Calculations on D03 vanadium-gallium with DFT (PBE) yield a largest atomic moment of 1.24 μB, a magnetisation of 0.00 T, a size of the spin polarisation at Fermi level of 0.0 % and a lead of parallel spins over the best other order of -48 meV per magnetic atom.

With DFT (PBE), we obtain for hexagonal molybdenum phosphide a net magnetic moment of 0.0 μB per atom.